Formula  Space group  System  Method  Remark  Result
C2LaSbY  #107  -  HSE  doubtful  density of states within about 0.2 eV of the Fermi energy 0.345 states/eV per atom
HfO6Pb2Zr  #1  under 1.5 GPa  PET-OMat-S (machine-learned potential)  -  lowest q = 0 optical phonon frequency ν_opt (minus sign if imaginary) 31.62 1/cm
InRu2Y3  #123  -  HSE  -  density of states within about 0.2 eV of the Fermi energy 0.398 states/eV per atom
Mg2Nb2O7  #12  -  r2SCAN+rVV10  -  theoretical band gap 3.86 eV
Ti2Ta2Cr  P-1  -  HSE  -  V/N 16.3 Å3/atom
BaCu2Pt3  #191  -  r²SCAN  -  basal-plane resistivity due to electron-phonon scattering at 300 K 20.36 μΩ cm; e-ph resistivity at 300 K (I ∥ c) 16.74 μΩ cm; electron-phonon interaction constant lambda 0.209; electron mean free path (EMFP) at 300 K 14.32 nm
Br6IrLiRb2  #164  ε_biax = -2.4% in the (11-20) plane  HSE  -  theoretical lowest direct bandgap 3.101 eV
NbP2Si2Ta  #99  -  PET-OMAD-S (machine-learned potential)  -  lowest q = 0 optical phonon frequency ν_opt (minus sign if imaginary) 130.4 1/cm
Ga2LaNiZn  #119  -  HSE  -  theoretical band gap 0.00 eV
GaNi6Ta  #123  -  BEEF-vdW  -  V/N 12.1 Å3/atom
Sc6Ga2C  Fm-3m  on the lattice of Sc6Ga2O  GGA-PBEsol  doubtful: the average over energy may be far from the value at the Fermi level itself, and can even change the other way  density of states within about 0.2 eV of the Fermi energy 0.737 states/eV per atom
RbLiMgSe2  I-4m2  -  QSGW  -  theoretical band gap 4.75 eV
ISbSe  #186  -  rev-vdW-DF2  -  second-order elastic constant C13 10.14 GPa; second-order elastic constant C33 25.68 GPa; second-order elastic constant C44 8.38 GPa; isotropic Poisson ratio (VRH) 0.271
Cu3O4Sr  #65  -  MACE-MPA-0 (machine-learned potential)  -  lowest q = 0 optical phonon frequency ν_opt (minus sign if imaginary) 92.81 1/cm
Al3As4Ga5Sb4  #38  -  LDA  doubtful: it includes the strain energy of another functional's geometry  ΔE_f -0.22 eV per atom
CaCl4Tl2  #12  -  GGA-PBEsol  -  V/N 29.1 Å3/atom